Computed values

Within r2SCAN meta-GGA, Sr2BiSbO6 [R-3] is found to have a formation energy of -2.28 eV/atom.
Within DFT-LDA, Hf10PdPt [C2/m] (remark: doubtful: it includes the strain energy of another functional's geometry) is found to have a formation energy of -0.22 eV/atom.
Within DFT-LDA, tetragonal MoNi2Zn [P4/mmm] (remark: doubtful: it includes the strain energy of another functional's geometry) is found to have a formation energy of -0.19 eV/atom.
WNi2Si2 [I4/mmm] was studied in DFT (PBEsol), where its formation energy equals -0.29 eV/atom.